Calculated properties

Within DD-PBE0 on HSE06 geometries, the Mg-vacancy pair (Mg_Al–V_Al) in 2H-AlN (charge -1, spin 3/2, about Cs symmetry, nucleus: Al with 4 N at 1.86 to 1.89 Å, 5.01 Å from the atom with the most spin, mean of 2 alike) (remark: the isotropic part lacks core polarization) is found to have a ²⁷Al isotropic hyperfine coupling constant of -9.12 MHz and a ²⁷Al anisotropic hyperfine constant b (A∥ = a + 2b) of 0.36 MHz.
A Ru interstitial defect in α-Al2O3 (R-3c) (charge +1, spin 1/2, about Ci symmetry, nucleus: Al with 6 O at 1.84 to 1.97 Å, 3.67 Å from the atom with the most spin, mean of 2 alike) was studied in r2SCAN on HSE06 geometries (remark: the isotropic part lacks core polarization), where its ²⁷Al isotropic hyperfine coupling constant equals 1.57 MHz and its ²⁷Al anisotropic hyperfine constant b (A∥ = a + 2b) equals 0.38 MHz.